Simulation summary

We ran HSE06 on cubic Na2Se (sodium selenide) (Fm-3m, #225) (at the lattice parameters of Na2S) and found that its computed minimum direct band gap is 3.427 eV.

In experiments on MgSe (zincblende, F-43m) at ambient pressure, the band gap is 4.0 eV. We ran LDA on wurtzite MgSe (P6_3mc, #186) (at a pressure of 3 GPa) and found that its computed minimum direct band gap is 2.754 eV.

Measurements on GaSb (ZnS type, F-43m) at ambient pressure find a band gap of 0.7 eV (298 K). We ran r2SCAN on zinc-blende GaSb (F-43m, #216) (at a pressure of 0.5 GPa) and found that its computed minimum direct band gap is 0.568 eV.

When InBN2 (P-4m2) is calculated with optB88-vdW, the computed minimum direct band gap is 0.684 eV.

Measurements on GaAs (F-43m) find a band gap of 1.43 eV (zincblende). We ran PBE on zinc-blende GaAs (F-43m) (remark: doubtful: the gap is so narrow that the bands may be crossed or inverted) and found that its computed minimum direct band gap is 0.137 eV.

Experiment gives LiF (Fm-3m) a band gap of 13.6 eV (direct, at zone centre). When griceite (LiF) is calculated with PBE, the computed minimum direct band gap is 8.925 eV.

We ran r2SCAN on Na2HgO2 (I4/mmm) and found that its computed minimum direct band gap is 2.154 eV.

When MgTe (P63mc) is measured, the band gap is 3.49 eV (β, wurtzite, direct). We ran rSCAN on wurtzite MgTe (P63mc) and found that its computed minimum direct band gap is 3.092 eV.

When cubic SrF2 (Fm-3m, #225) (-1.6% biaxial strain parallel to (001)) is calculated with HSE06@PBE, the computed minimum direct band gap is 9.243 eV.

Experiment gives BeO (P63mc) a band gap of 10.59 eV (wurtzite). We ran GW (G0W0@PBEsol) on wurtzite BeO (P6_3mc, #186) and found that its computed minimum direct band gap is 10.38 eV.

When tetragonal SnSi7 (tin silicide) (P-4m2, #115) is calculated with GFN1-xTB (tight binding) (remark: doubtful: the gap is so narrow that the bands may be crossed or inverted), the computed minimum direct band gap is 0.428 eV.

We ran HSE06@PBE on rhombohedral GaAlN2 (gallium aluminum nitride) (R-3m, #166) and found that its computed minimum direct band gap is 4.158 eV.

When ZnS (P63mc) is measured, the band gap is 3.91 eV (2H, 2 K, gap at Gamma). When wurtzite ZnS is calculated with PBEsol, the computed minimum direct band gap is 2.163 eV.

We ran GW (G0W0@PBE) on trigonal HgZn2S3 (mercury zinc sulfide) (P3m1, #156) and found that its computed minimum direct band gap is 1.430 eV.

Experiment gives ZnGa2Te4 (I-4) a band gap of 1.35 eV (defect chalcopyrite, 298 K, structure uncertain). We ran HSE06@PBE on defect chalcopyrite ZnGa2Te4 (I-4, #82) and found that its computed minimum direct band gap is 1.862 eV.

When rhombohedral CaCS3 (R-3c, #167) is calculated with HSE06@PBE, the computed minimum direct band gap is 2.669 eV.